Crystal & Symmetry & Method & Conduction-band effective mass [mₑ] \\
\hline
LiGaF₄ & Cmmm & r²SCAN & 0.64 \\
Tl₂MoF₅ & C2/c & r2SCAN+U & 0.60 \\
Cs3RbAu2P2 & Pm & r2SCAN+rVV10 & 0.39 \\
C₁₄H₃₈N₈NiO₁₂ & P-1 & r2SCAN+rVV10 & 14.00 \\
Ba₂MgAsP & Cmc2₁ & r2SCAN+rVV10 & 0.47 \\
C18H20Ag2N8 & P-1 & r2SCAN+rVV10 & 4.20 \\
Pa2S5 & C2/c & r²SCAN & 6.10 \\
C₁₀H₂F₄O₂S & P-1 & r2SCAN+rVV10 & 1.10 \\